Simulation summary

At the rev-vdW-DF2 level, the band of the Si-F stretch of F bonded to Si (mixed with the motion of the slab's own bonds; 9 modes per cell) on β-Si3N4(0001) with 6.0 F and 6.0 NH per nm² (simulation cell of 1.5 nm²) shows a mean bond length ⟨r⟩ of the stretching bonds of 1.614 Å. According to rev-vdW-DF2, the band of the O-H stretch of hydrogen-bonded OH bonded to two Hf (3 modes per cell) on hydroxylated m-HfO2(-111) (2.3 terminal OH and 2.3 μ-OH per nm²) (simulation cell of 1.3 nm²) has a mean bond length ⟨r⟩ of the stretching bonds of 1.012 Å. At the rev-vdW-DF2 level, the band of the O-H stretch of weakly hydrogen-bonded OH bonded to Si (the higher in wavenumber of 2 such; 2 modes per cell) at the reacting site after the step O-H* + HfCl4 → O-HfCl3* + HCl on α-cristobalite SiO2(101) slab bearing 4.9 single silanols (≡Si-OH) per square nanometer of surface (simulation cell of 1.6 nm²) (remark: the product may have lower forms) shows a mean bond length ⟨r⟩ of the stretching bonds of 0.974 Å. At the rev-vdW-DF2 level, the band of the antisymmetric N-H stretch of NH2 bonded to Si (3 modes per cell) at the reacting site before the step N-H* + SiMe3(NMe2) → N-SiMe3* + HNMe2 on silicon (100)-(2×1) surface with one NH2 group and one hydrogen atom per dimer and the groups lined up on one side of the row (simulation cell of 1.2 nm²) shows a mean bond length ⟨r⟩ of the stretching bonds of 1.024 Å. At the rev-vdW-DF2 level, the band of the O-H stretch of hydrogen-bonded OH bonded to two Al (one mode per cell) at the reacting site before the step O-H* + Hf(OMe)4 → O-Hf(OMe)3* + MeOH on hydroxylated α-Al2O3(0001), with 15.3 bridging OH per nm² (1.4 nm² cell) shows a mean bond length ⟨r⟩ of the stretching bonds of 0.986 Å. According to GGA-PBEsol, the band of the O-H stretch of OH bonded to Ge and Hf (one mode per cell) at the reacting site after the step O-H* + HfCl4 → O-HfCl3* + HCl on germanium (100)-(2×1) surface with one OH group and one hydrogen atom per dimer and the groups lined up on one side of the row (simulation cell of 1.3 nm²) (remark: the product may have lower forms) has a mean bond length ⟨r⟩ of the stretching bonds of 0.987 Å. At the r2SCAN+rVV10 level, the band of the antisymmetric Si-H stretch of SiH3 bonded to Si (4 modes per cell) at the reacting site after the step Si2H6(g) → SiH3* + SiH3* (at the two atoms of one dimer (bare Si and bare Si)) on Si0.5Ge0.5(001)-2×1:H (termination intact outside the reaction site) (simulation cell of 2.5 nm²) (remark: the product may have lower forms) shows a mean bond length ⟨r⟩ of the stretching bonds of 1.486 Å and a Cartesian IFC between the bonded atoms in the bond direction of 16.5 eV/Å². According to GGA-PBEsol, the band of the Ru-S stretch of S bonded to C and three Ru (mixed with the skeletal bend at Ru bonded to 9 Ru and S; skeletal bend at S bonded to C and three Ru; the higher in wavenumber of 2 such; one mode per cell) at the reacting site after the step EtSH → SEt* + H* (EtSH dissociates at a bond to H) on pristine Ru(0001) (simulation cell of 1.0 nm²) (remark: the product may have lower forms) has a mean bond length ⟨r⟩ of the stretching bonds of 2.282 Å. At the GGA-PBEsol level, the band of the Si-H stretch of SiH bonded to two Cl and Si (one mode per cell) at the reacting site after the step SiH2Cl2(g) → SiHCl2* + H* (at the two atoms of one dimer (bare Si and bare Si)) on clean Si0.75Ge0.25(001)-2×1 (simulation cell of 2.4 nm²) (remark: the product may have lower forms) shows a mean bond length ⟨r⟩ of the stretching bonds of 1.496 Å. According to GGA-PBEsol, the band of the symmetric C-H stretch of CH2 bonded to C and S (one mode per cell) at the reacting site after the step EtSH → SEt* + H* (EtSH dissociates at a bond to H) on pristine Cu(111) (simulation cell of 0.9 nm²) (remark: the product may have lower forms) has a mean bond length ⟨r⟩ of the stretching bonds of 1.108 Å. According to r2SCAN+rVV10, the band of the antisymmetric N-H stretch of weakly hydrogen-bonded NH2 bonded to Al (6 modes per cell) at the reacting site before the step N-H* + MoO2Cl2 → N-MoO2Cl* + HCl on (10-10) face of AlN whose topmost Al atoms each carry one NH2 and whose topmost N atoms each carry one H (simulation cell of 0.9 nm²) has a mean bond length ⟨r⟩ of the stretching bonds of 1.013 Å and a Cartesian IFC between the bonded atoms in the bond direction of 41.3 eV/Å². At the rev-vdW-DF2 level, the band of the Si-H stretch of SiH bonded to two C and Si (one mode per cell) at the reacting site before the step C2H2(g) → C2H2* (at the two atoms of one dimer (bare Si and bare Si)) on otherwise H-covered 3C-SiC(001)-2×1 (1.5 nm² cell) shows a mean bond length ⟨r⟩ of the stretching bonds of 1.494 Å.